Computed values

Formula & Symmetry & System & Method & Remark & Result \\
\hline
zinc-blende CdS & F-43m & P on S's site & r2SCAN with HSE06 band edges & may be too deep; a charge may not be stable; this method missed its lab check & transition level above valence band (+2/+1) 0.35 eV; transition level below conduction band (+2/+1) 1.76 eV \\
GaInO4Zn & #10 & Ga-site vacancy (V_Ga), with its cations ordered, in its lowest form at each charge & HSE06 & a doubtful state; the supercell may bias an open shell's anisotropy; not checked against measurements & lowest principal value of the elastic dipole (positive if it expands the crystal) (charge 0) 3.8 eV; middle principal value of the elastic dipole (positive if it expands the crystal) (charge 0) 9.8 eV; highest principal value of the elastic dipole (positive if it expands the crystal) (charge 0) 10.1 eV \\
dissociative electron attachment to gas-phase V(NH2)4 producing V(NH2)3⁻ and NH2 & - & - & B2GP-PLYP-D3(BJ)//ωB97X-D3(BJ) & not checked against measurements & thermochemical threshold energy at 0 K 2.97 eV \\
P21/c ZrO2 with 6.25% of the cations replaced by Cd, charge-balanced by O vacancies at 3.12% site concentration & - & stress-free, one quasi-random Zr30Cd2O62 cell & HSE06 & not checked against measurements & mean optical permittivity 4.44 \\
bare Cu(111) surface & - & MoO2Cl2 adsorbed on a full inhibitor layer of acetylacetone (enol) (bound by Hacac → C5H7O2* + ½ H2; 2.7 per nm²), 1.48 nm² cell & r2SCAN+rVV10 & not checked against measurements; the adsorbed precursor is ionized, so this holds only at about one per cell & molecular adsorption energy (negative if bound) -0.73 eV \\
C & #227 & vacancy–vacancy complex (V_C–V_C), charge 0, spin 1, about C2 symmetry, nucleus: C with 4 C at 1.53 to 1.55 Å, 2.43 Å from the atom with the most spin, mean of 6 alike & r2SCAN on HSE06 geometries & the ground state is unsure; may be spin-contaminated; in a test radical the isotropic part was over 25% off the all-electron value & isotropic ¹³C hyperfine coupling a 15.6 MHz; axial ¹³C hyperfine coupling b (A∥ = a + 2b) 2.19 MHz \\
lone Mo atom on free-standing graphene with a V3 trivacancy & - & - & HSE06+rVV10 on r2SCAN+rVV10 geometries & the same calculation in r2SCAN+rVV10 missed its lab check & binding energy (at its deepest site, against the free atom, positive if bound) 7.84 eV; energy relative to an adatom on the pristine sheet (at its deepest site) -7.58 eV \\
(0001) LaF3 surface & - & reaction La* + 3 F* + 2 THF(g) → La vacancy + LaF3(THF)2(g) at a top La atom (originally bonded to 9 F), 1.33 nm² cell & ωB97M-V//r2SCAN+rVV10 & not checked against measurements & overall reaction energy per atom removed 4.53 eV \\